We ran HSE06 on ZnInAlTe3Se (space group P1) and found that its calculated Eg^dir is 2.09 eV, its calculated E_gap with SO coupling is 1.82 eV and its calculated SOC-corrected minimum direct gap is 1.85 eV.
We ran r²SCAN on InHf3F15 (space group R-3c) and found that its calculated Eg^dir is 7.04 eV and its calculated E_gap with SO coupling is 7.03 eV.
When rhombohedral GaAuO2 (space group No. 166) is calculated with HSE06, the calculated Eg^dir is 2.97 eV, the calculated E_gap with SO coupling is 0.95 eV and the calculated SOC-corrected minimum direct gap is 2.69 eV.
When rhombohedral IrY3Na3O8 (space group No. 166) is calculated with HSE06, the calculated Eg^dir is 1.73 eV.
When LiInMo2O8 (space group C2/c) is calculated with HSE06, the calculated Eg^dir is 4.32 eV and the calculated E_gap with SO coupling is 4.30 eV.
We ran HSE06 on TlSr2YCl8 (space group P2/m) and found that its calculated Eg^dir is 5.14 eV, its calculated E_gap with SO coupling is 4.98 eV and its calculated SOC-corrected minimum direct gap is 4.98 eV.
We ran HSE06 on monoclinic IrCuCsBr6 (space group No. 5) and found that its calculated Eg^dir is 1.46 eV and its calculated E_gap with SO coupling is 1.32 eV.
When monoclinic Pb2CrO7Te (space group No. 14) is calculated with HSE06, the calculated Eg^dir is 3.26 eV, the calculated E_gap with SO coupling is 3.20 eV and the calculated SOC-corrected minimum direct gap is 3.23 eV.